First-principles data

At the DFT (r2SCAN) level, orthorhombic Fe3CoNi4B4 [#39] (remark: the magnetic order is undecided) shows a max. atomic moment of 2.54 μ_B, a saturation magnetization of 1.02 T, a Fermi-level spin polarization magnitude of 47 % and an energy gain of the FM state over the most stable alternative spin configuration of 0.0 meV per magnetic atom.